DFT results

At the r2SCAN meta-GGA level, CdPb<sub>3</sub>Se<sub>3</sub>Te (R3m) shows a lowest optical phonon frequency at Γ (imaginary shown as negative) of 35.33 cm⁻¹.